Task: estimate the r²SCAN result for MgIrRhAl [F-43m].
Answer: cell length a 6.050 Å, mass per unit volume 10.39 g/cc, mean NN distance 2.620 Å, min. Rh–1NN distance 2.620 Å and longest Rh bond length in the first coordination shell 2.620 Å

In the lab, BaCrO4 (Pnma) at ambient pressure shows a density of 4.5 g/cm³ (288 K, printed as specific gravity).
Task: estimate the HSE result for BaCrO4 [I4_1/a] (at a pressure of 10 GPa).
Answer: cell length a 5.130 Å, length of lattice vector c 12.76 Å, mass per unit volume 5.010 g/cc, mean NN distance 1.789 Å, min. Ba–1NN distance 2.644 Å and longest Ba bond length in the first coordination shell 2.687 Å